DFT results

When a neutral Ga-on-Si antisite in Ta5Ga2Si (space group Fmmm) (32-atom cell) is calculated with r2SCAN, the average outward movement of the atoms coordinating the defect site is 0.028 angstrom and the largest displacement magnitude among host-lattice atoms is 0.039 angstrom.
When the neutral Pt vacancy (V_Pt) in CaCuPtO4 (space group Imma, No. 74) (28-atom supercell) is calculated with r2SCAN, the average outward movement of the atoms coordinating the defect site is 0.421 angstrom and the largest displacement magnitude among host-lattice atoms is 0.921 angstrom.
We ran r2SCAN on a neutral La vacancy in LaMnRuP2 (space group I-4m2) (25-atom cell) and found that its average outward movement of the atoms coordinating the defect site is -0.010 angstrom and its largest displacement magnitude among host-lattice atoms is 0.090 angstrom.
When a neutral C vacancy (5-fold site) in RbC (space group Pnma) (32-atom cell) is calculated with HSE06, the average outward movement of the atoms coordinating the defect site is -0.483 angstrom and the largest displacement magnitude among host-lattice atoms is 0.485 angstrom.
When a neutral Ga antisite on the Fe site (Ga_Fe) (site 1 of 2) in Fe3Co8Ga5 (space group R-3m, No. 166) (48-atom supercell) is calculated with r2SCAN, the average outward movement of the atoms coordinating the defect site is 0.018 angstrom and the largest displacement magnitude among host-lattice atoms is 0.023 angstrom.
When a neutral Sn antisite on the Si site (Sn_Si) (site 3 of 5) in ordered Sn0.25Si0.75 (space group P-4m2, No. 115) (24-atom supercell) is calculated with r2SCAN, the average outward movement of the atoms coordinating the defect site is 0.152 angstrom and the largest displacement magnitude among host-lattice atoms is 0.154 angstrom.
When a neutral Zr-on-Al antisite in Zr2TiAl3 (space group P63/mmc) (36-atom cell) is calculated with r2SCAN, the average outward movement of the atoms coordinating the defect site is 0.024 angstrom and the largest displacement magnitude among host-lattice atoms is 0.064 angstrom.
When the neutral Ti vacancy (V_Ti) (5-fold site) in ordered Ti5Ge1.5Si1.5 (space group P-62m, No. 189) (32-atom supercell) is calculated with r2SCAN, the average outward movement of the atoms coordinating the defect site is -0.009 angstrom and the largest displacement magnitude among host-lattice atoms is 0.075 angstrom.